{"formula": "Al (aluminum)", "sg": "Fm-3m", "case": "unsupported Ø 2.35 nm nanowire with [100] axial orientation, made, 109 atoms/cell, 300 K, I ∥ wire axis", "xc": "r2SCAN meta-GGA", "remark": "not checked against measurements", "conductivity relative to bulk at the same constant relaxation time": 0.498}
{"formula": "W (tungsten)", "sg": "Im-3m", "case": "unsupported Ø 0.8 nm nanowire with [110] axial orientation, made, 14 atoms/cell, 300 K, I ∥ wire axis", "xc": "PBEsol + non-self-consistent spin-orbit coupling on rescaled r2SCAN geometries", "remark": "not checked against measurements; functionals differ widely on its moments", "conductivity relative to bulk at the same constant relaxation time": 0.194}